First-principles data

With r2SCAN, we obtain for an O atom (bonded to 1 In and 2 Ga; 2.75 Å from the defect) at an O vacancy (charge 0; the missing O was bonded to 2 In and 1 Zn; nearest metals Zn at 1.7 Å, In at 1.8 Å, In at 2.3 Å, Ga at 3.2 Å and Ga at 3.2 Å) in amorphous InGaZnO4 (cooled at 270 K/ps) (remark: not checked against measurements; a learned potential made the glass; with the core hole its sign may differ) an O 1s binding energy shift without final-state effects, relative to the O average in the defect-free film of -0.14 eV and an initial-state ΔBE(O 1s) vs. the same atom without the defect of -0.12 eV.